Simulation summary

Fe2Co5Ge in Pbam | DFT (r2SCAN) | mean Bader basin volume (Fe): 10.6 Å³ | mean Bader basin volume (Co): 11.4 Å³ | mean Bader basin volume (Ge): 13.1 Å³
monoclinic O9 Sn2 Sr3 V1 in C2/m | r²SCAN+U | field gradient Vzz (Sn): 3.42 ×10²¹ V/m² | field gradient's asymmetry (Sn): 0.13 | field gradient Vzz (V): 3.82 ×10²¹ V/m² | field gradient's asymmetry (V): 0.04 | quadrupole coupling size (V): 4.80 MHz | highest NQR line (V): 1.03 MHz
monoclinic Al2 S3 in C2/m | DFT (r2SCAN) | volume: 18.0 Å³/atom
Zr3Ir2AuZn3 in P-62m | DFT (r2SCAN) | shear modulus: 59.3 GPa | Young's modulus: 158 GPa | Poisson ratio: 0.33 | density: 11.2 g/cm³ | hydrostatic bulk modulus: 154 GPa | universal anisotropy index: 0.76